First-principles data

We ran HISS + one-dimensional multiphonon theory with HSE06 coupling on a vacancy of Ga next to a vacancy of O in InGaZnO4 [P2/m] (with its cations ordered, on the O site with 2 Ga + 2 Zn neighbours at a mean 1.99 Å, net spin 1 μB at charge 0 and 0 μB at charge -1) (remark: from an extrapolated curve; near or past the s-wave limit, so it only shows fast capture; depends on where the coupling is taken; such values missed their lab check badly, and real capture can be far faster) and found that its hole capture cross section by direct multiphonon emission at 300 K for the defect in charge state -1 is 4e-14 cm².